Calculated properties

| crystal | space group | system | method | result |
|---|---|---|---|---|
| monoclinic NaNi(SO4)F | C2/c | - | r²SCAN+U | bulk modulus 75 GPa |
| orthorhombic Ca2Au3Ga2 | Cmcm | wavelength: 555, thickness: 200 | PBEsol | minimum plasma frequency over polarization directions 3.56 eV; ratio of the second-largest to the largest principal plasma energy 0.81; reflectance (555 nm) 57 %; plasmonic figure of merit −ε′/ε″ at 555 nm 0.44; CIELAB lightness 79.9; red–green coordinate a* 1 |
| chalcopyrite BeGeAs2 | - | bands: hse06, direction: fastest, kelvin: 300, field: 100, length: 50 | ensemble Monte Carlo (on r²SCAN's valleys corrected by HSE06) | electron peak velocity v_peak 0.77 10⁷ cm/s; field required for 90% of maximum electron velocity 22 kV/cm; percentage fall in electron velocity from its maximum on doubling the field 9 %; electron drift velocity vd at E = 100 kV/cm 0.67 10⁷ cm/s; average energy per electron in an electric field of 100 kV/cm 0.276 eV; average electron velocity over the first 50 nm at 100 kV/cm 1.05 10⁷ cm/s |
| monoclinic Ti2VO5 | C2/c | - | r²SCAN+U with independent particles and r²SCAN+U's gap, at long wavelengths | independent-particle birefringence Δn in the long-wavelength limit 0.730; n(0) (IPA) 3.21 |
| cubic PdIn (221) surface | Pm-3m | - | r2SCAN | surface energy γ 1.03 J/m² |
| Ga2AlN3 | Imm2 | - | r²SCANh | formation energy -0.99 eV per atom |
| tetragonal MgInGaS4 | I-4 | - | evGW0 | calculated Eg 4.08 eV |
| orthorhombic Nd3Ni2Ge2 | Pbcm | - | r2SCAN | formation energy -0.67 eV per atom |
| tetragonal Ag6Zn7 (110) surface | I4/mmm | - | PBEsol | surface energy γ 1.00 J/m² |
| cubic ordered GaAs0.25P0.75 | P-43m | - | r2SCAN | modulus of rigidity 55 GPa; tensile modulus 136 GPa |
| half-Heusler MgNiSb (111) surface | - | non-spin-polarized | r2SCAN | surface energy γ 1.09 J/m² |
| orthorhombic ScSbTe3 | Pnma | - | an independent-particle absorption spectrum (r²SCAN, shifted to HSE06's gap) | calculated energy of the absorption threshold above the fundamental gap 0.18 eV; Δn at 589 nm 0.936; optical constant n at 589 nm 4.94 |
| hexagonal Sc2AsSe (10-11) surface | P6_3/mmc | - | r2SCAN | surface energy γ 1.05 J/m² |
| Bi4Te3S3 | R3m | - | vdW-DF-cx | net spin moment 0.00 μ_B/atom |
| monoclinic SrAl4O7 | C2/c | - | derived from HSE06, and from the Bethe-Salpeter equation (on r²SCAN's bands, from G0W0's gap), with any spin-orbit correction | optical gap (first bright exciton, SOC-corrected) 6.27 eV |
| triclinic Ag5Cl7 | P-1 | start: HSE06 | G0W0@HSE06 with spin-orbit coupling | energy margin of the topological classification (G0W0) 0.01 eV; signed inversion gap at the G0W0 level (negative when bands are inverted) -0.02 eV |